DFT results

* Nb2Mn3Ru (space group C2/m): r2SCAN modulus of the ruthenium nuclear quadrupole coupling e²Qq/h 12.7 MHz, maximum ruthenium nuclear quadrupole resonance (NQR) frequency 3.78 MHz
* Pd1 Ti1 Zn1 (space group Ama2): r2SCAN modulus of the palladium nuclear quadrupole coupling e²Qq/h 38.1 MHz, maximum palladium nuclear quadrupole resonance (NQR) frequency 11.4 MHz, EFG Vzz (Zn) -1.20 ×10²¹ V/m², EFG asymmetry parameter η at the Zn site 0.23, modulus of the zinc nuclear quadrupole coupling e²Qq/h 3.54 MHz, maximum zinc nuclear quadrupole resonance (NQR) frequency 1.05 MHz
* Ga2 Ir1 Sr1 (space group Cmcm): r2SCAN modulus of the gallium nuclear quadrupole coupling e²Qq/h 39.1 MHz, maximum gallium nuclear quadrupole resonance (NQR) frequency 19.6 MHz
* Li1 Ni1 Pa1 S3 (space group P2_1/m): r2SCAN modulus of the nickel nuclear quadrupole coupling e²Qq/h 13.1 MHz, maximum nickel nuclear quadrupole resonance (NQR) frequency 6.77 MHz